First-principles data

Formula, Space group, Functional, Result
Ge3BrCl5, C2/m, r²SCAN+rVV10, nearest-neighbour Ge–Cl distance 2.32 angstrom; nearest-neighbour Ge–Br distance 2.68 angstrom
triclinic AlAgBrCl3, P1, r²SCAN+rVV10, nearest-neighbour Al–Cl distance 2.15 angstrom; nearest-neighbour Al–Br distance 2.31 angstrom; nearest-neighbour Ag–Cl distance 2.57 angstrom